{"compound": "vitreous HfAl2O5", "system": "one Kr atom", "method": "rev-vdW-DF2 on r²SCAN+rVV10 geometries", "remark": "not checked against measurements; a learned potential made the glass; in some cells counted from a lower form of the glass", "solution energy at the lowest site (from the free gas, negative if bound, median over 5 cells) [eV]": 1.94}
{"compound": "vitreous MgSiO3", "system": "one N2 molecule", "method": "r²SCAN on r²SCAN+rVV10 geometries", "remark": "not checked against measurements; a learned potential made the glass", "solution energy at the lowest site (from the free gas, negative if bound, median over 5 cells) [eV]": 0.56}
{"compound": "Si22C22O33H66 supercell representing low-k OSG (SiCOH) with one terminal methyl per Si", "system": "one Cl2 molecule", "method": "r²SCAN on r²SCAN+rVV10 geometries", "remark": "not checked against measurements; the glass is a bond-switching model; for the intact gas, which may also react with the glass", "solution energy at the lowest site (from the free gas, negative if bound, median over 5 cells) [eV]": -0.03}